DFT results

| Compound | Space group | System | Method | Remark | Result |
|---|---|---|---|---|---|
| polar orthorhombic ZrO$_{2}$ (space group 29) with cation-site Ga at 12.5% and compensating O vacancies on 3.12% of the O sublattice | - | one Zr$_{28}$Ga$_{4}$O$_{62}$ quasi-random supercell as a single-domain (001) film, equibiaxial strain of 0%, Voigt axes set with 1 on the long axis and 3 on the polarization vector counted from the fluorite structure | r2SCAN+rVV10 | not checked against measurements; the polar phase is strongly distorted | piezoelectric coefficient e$_{33}$ -1.22 C m⁻²; piezoelectric coefficient e$_{31}$ 0.67 C m⁻²; piezoelectric coefficient e$_{32}$ -2.24 C m⁻²; piezoelectric coefficient e$_{15}$ -0.02 C m⁻²; piezoelectric coefficient e$_{24}$ 0.86 C m⁻² |
| electron-impact ion-pair formation from gas-phase CClBrI$_{2}$ giving CClI$_{2}$⁺ and Br⁻ | - | - | PBE0-D3(BJ)//ωB97X-D3(BJ) | not checked against measurements | minimum energy thermochemically required for the reaction at 0 K 6.49 eV |
| SiClF$_{3}$–MoSi$_{2}$(110) adsorption system (tetragonal substrate, molybdenum/silicon surface termination) | - | - | optB88-vdW//rev-vdW-DF2 | the same calculation in rev-vdW-DF2 missed its lab check | binding energy to the surface (negative if bound) -0.53 eV; formation energy w.r.t. HF(g) + SiH$_{4}$(g) + HCl(g) + H$_{2}$(g) -5.35 eV |
| aqueous [Ru(C6H6NO6)(H2O)2] | - | octahedral, doublet, ligand bound by 1 amine N and 3 carboxyl O; ligand, in any protonation state: nitrilotriacetate | ωB97M-V/SMD//B3LYP-D4 with no outer waters | - | Ru partial atomic charge (IAO) 1.28 e; intrinsic atomic orbital charge on the nitrilotriacetate ligand -1.65 e; average intrinsic atomic orbital (IAO) charge per coordinated water molecule 0.18 e; IAO charge on the most positive H 0.444 e; N$_{α}$ − N$_{β}$ on Ru 0.90 |
| Ba$_{3}$Ti$_{2}$O$_{7}$ in the Ruddlesden-Popper structure | - | (001) film at 0% biaxial strain, space group Fmm2, the ideal Ruddlesden-Popper cell's axes a ≤ b | r2SCAN+rVV10 | not checked against measurements | unit cell parameter a 4.010 Å; b 4.010 Å; lattice parameter c 21.197 Å; formula-unit volume 170.44 Å^3; avg. ∠M–X–M (X = anion linking MX₆ octahedra) 175.1 deg |
| amorphous indium zinc oxide with an atomic In:Zn ratio of 1:2 | - | Zn atom (bonded to 4 O; 3.41 Å from the defect) at an O vacancy holding two H (charge 0; as two H on metals; the missing O was bonded to 2 In and 2 Zn; nearest metals Zn at 1.9 Å, In at 2.1 Å, In at 2.2 Å, Zn at 3.0 Å and Zn at 3.3 Å) | HSE06 on r2SCAN geometries | such values missed their lab check; a learned potential made the glass | ⁶⁷Zn quadrupole coupling constant (C_Q) 27.5 MHz |
| wurtzite AlN with Y on 8.33% of the cation sites, with the dopants filling whole columns along c | - | stress-free, Al44Y4N48 cell | DFT-PBEsol | the same calculation in r2SCAN+rVV10 missed its lab check | ordinary component of the high-frequency dielectric tensor, E ⊥ c 4.87; high-frequency dielectric constant parallel to the c axis 4.98 |
| gaseous Ta(NH2)2 | - | name: diamidotantalum | B2GP-PLYP-D3(BJ)//ωB97X-D3(BJ) | not checked against measurements; spin-contaminated | vertical first electron affinity 0.00 eV; EA_ad 0.16 eV; VDE of the anion 0.33 eV |
| gas-phase Fe(C$_{2}$H$_{4}$)(CO)$_{3}$⁺ production via e⁻ + Fe(C$_{2}$H$_{4}$)(CO)$_{4}$ → Fe(C$_{2}$H$_{4}$)(CO)$_{3}$⁺ + CO + 2e⁻ | - | - | B2GP-PLYP-D3(BJ)//ωB97X-D3(BJ) | not checked against measurements; the double hybrid and the other functionals disagree; a ground state's spin is unsure | minimum energy thermochemically required for the reaction at 0 K 10.22 eV |
| borophosphosilicate glass with three B and two P to 14 Si (modelled as Si28B6P4O75) | - | reaction P=O + H2O → P(OH)-OH of one molecule with one P=O bond, at one 1.45 Å bond picked as typical, with the attacked P bonded to O at 1.45, O at 1.56, O at 1.57 and O at 1.61 Å, and the double bond's O to 1 P, at the transition state | r2SCAN+rVV10 | the glass is a bond-switching model | partial-Hessian imaginary frequency (remaining host atoms fixed) 1152 cm^-1; distance from the attacked P to the double bond's O 1.54 Å; d(P–O) between the attacked atom and the O from the molecule 1.96 Å; separation of the migrating hydrogen from the molecule-derived oxygen 1.24 Å; distance from the double bond's O to the transferred H 1.21 Å |
| clean wurtzite ZnO(10$\bar{1}$0) | - | N atom (in C6H18HfN3; bonded to 2 C and Hf) of the adsorbed product of the step Hf(NMe2)4 → Hf(NMe2)3* + NMe2*, coverage 0.75 × 10¹⁴ cm⁻² | PBEsol ΔSCF on r2SCAN+rVV10 geometries | not checked against measurements; the product may have lower forms | N 1s XPS peak shift in binding energy, with N bonded to 2 C and one Hf in vapor-phase Hf(NMe2)4 set to zero -0.06 eV |
| LuSi | Cmcm | Lu_Si-V_Si pair | RPBE | the same calculation in r2SCAN missed its lab check on diffusion in compounds | migration barrier along the a axis 3.17 eV; activation energy for diffusion along a (formation + migration), stoichiometric crystal at 300 °C 7.96 eV; activation energy for migration along [001] 2.10 eV; activation enthalpy for diffusion parallel to c, ΔH$_{f}$ + ΔH$_{m}$, at stoichiometry and 300 °C 6.89 eV; E$_{m}$ (∥ c) from the lowest metastable minimum on the path 0.91 eV |
| a free-standing (111) film of 4 cation layers cut from cubic (fluorite, Fm-3m) CeO2 | - | bare | r2SCAN+rVV10 | not checked against measurements | bond length averaged over cation layer 1 as counted from each of the two surfaces 2.342 Å; bond length averaged over cation layer 2 as counted from each of the two surfaces 2.348 Å |
| single Cu adatom on one layer of pseudomorphic Pt on Ru(0001) | - | - | transition-state theory on RPBE with r2SCAN+rVV10's prefactor | not checked against measurements; the added element's arrangement is assumed; only a scale, as the barrier is under 3 kT | hop frequency per pathway in the easiest direction at 250 °C 1.7e+11 s⁻¹; hop frequency per pathway in the easiest direction at 400 °C 3e+11 s⁻¹ |
| gaseous AsOF3⁺ | - | doublet, cation of: trifluorooxoarsenic | ωB97X-D3(BJ) | - | Hirshfeld charge on As 0.99 e; Hirshfeld charge on O 0.06 e; Hirshfeld charge q(F) per atom -0.02 e; net Hirshfeld spin population at the As site 0.06; net Hirshfeld spin population at the O site 0.93; unpaired spin population on each fluorine from Hirshfeld analysis 0.02 |
| gas-phase dissociation SiEt(OMe)⁺ → SiEt⁺ + OCH3 | - | - | ωB97M-V//ωB97X-D3(BJ) | not checked against measurements | ΔE$_{diss}$(0 K) 3.53 eV |
| gaseous SnH3I | - | name: trihydridoiodotin | ωB97M-V//ωB97X-D3(BJ) | - | contribution of tin 5p atomic orbitals to the molecular orbital holding the excess electron in the relaxed anion 39 %; contribution of iodine 5p atomic orbitals to the molecular orbital holding the excess electron in the relaxed anion 28 %; contribution of tin 5s atomic orbitals to the molecular orbital holding the excess electron in the relaxed anion 17 %; contribution of hydrogen 1s atomic orbitals to the molecular orbital holding the excess electron in the relaxed anion 12 %; RMS radius of the excess-electron orbital in the relaxed anion 2.4 Å |
| zinc-blende InP | F-43m | Bi on In's site, neutral, 1e20 defects/cm³ | PBEsol (partly with r2SCAN force constants) + T-matrix and Boltzmann transport | the same calculation in r2SCAN missed its lab check; from a small supercell, whose images affect the defect strongly | LTC at 300 K with the defect modelled solely by its mass difference ΔM 24.6 W/(m K); LTC at 300 K with the defect modelled solely by changes in interatomic force constants 19.4 W/(m K) |
| Hf(OtBu)4 adsorbed on amorphous HfO2 with 6.7 OH per nm² | - | coverage 0.42 per nm², intact | r2SCAN+rVV10 | one small patch, and a learned potential made the glass | net charge of the adsorbed species by Bader partitioning 0.01 e; adsorption-induced vacuum level shift -0.29 eV |
| O$_{3}$ on the (111) surface of copper | - | - | detailed balance with unit sticking on optB88-vdW//rev-vdW-DF2 | the same calculation in rev-vdW-DF2 missed its lab check on binding energies; some starts fell apart, so it may be short-lived | log10 of the desorption rate constant in s⁻¹ at 200 °C -9.8; log10 of the desorption rate constant in s⁻¹ at 300 °C -5.2; log10 of the desorption rate constant in s⁻¹ at 400 °C -2.0 |
| cubic In$_{2}$O$_{3}$ | - | Co dopant on an In site, charge +1, spin 1/2, on the In site with 6 O at a mean 2.18 Å, about S6 symmetry, nucleus: Co with 6 O at 1.94 Å, part of the defect and with the most spin | DFT-HSE06 | transition-metal guests' couplings missed their lab check; the orbital term is left out, and may be large | smallest-magnitude principal value of the ⁵⁹Co hyperfine tensor 167 MHz; cobalt-59 hyperfine coupling tensor eigenvalue with the second-largest absolute value -207 MHz; largest-magnitude ⁵⁹Co principal HFCC A$_{ii}$ -207 MHz; core-polarisation part of A$_{iso}$(⁵⁹Co) -351 MHz |
| Ir | Fm$\bar{3}$m | vacancy-assisted La migration, replacing iridium, with an iridium-site vacancy as its partner | RPBE on r2SCAN geometries | the same calculation in r2SCAN missed its lab check on differences between solutes; may not be converged with the cell's size | activation energy for diffusion including vacancy formation, thermal equilibrium vacancies 2.79 eV; diffusion activation energy at constant vacancy concentration 1.31 eV |
| Si$_{0.5}$Ge$_{0.5}$(100) (2×1) reconstruction with one H on each atom of the dimers | - | etch step (*Ge)2(*SiH)GeH + HF(g) + H2O(g) → (*Ge)2(*SiH)GeF + H2(g) + H2O(g) (HF replacing H, with H2O as the proton's relay), surface area of 1.22 nm² per cell | r2SCAN+rVV10 | not checked against measurements; one random arrangement of the alloy | combined adsorption energy of the two reactant molecules before reaction (negative = exothermic) -0.80 eV; reaction energy from the separated reactants to the separated products -0.39 eV; ΔE from separated reactants to adsorbed products, prior to desorption -0.88 eV; E$_{des}$ of both gaseous products 0.50 eV |
| Mo(321) slab with a C$_{6}$H$_{6}$ adsorbate layer | - | in-plane cell area 1.67 nm² | rev-vdW-DF2 | not checked against measurements | ΔE$_{ads}$ per adsorbate (mean, 0.6 nm^-2, negative = exothermic) -2.49 eV; ΔE$_{ads}$ per adsorbate (mean, 1.2 nm^-2, negative = exothermic) -2.47 eV; ΔE$_{ads}$ per adsorbate (mean, 1.8 nm^-2, negative = exothermic) -2.46 eV; ΔE$_{ads}$ per adsorbate (mean, 2.4 nm^-2, negative = exothermic) -2.30 eV |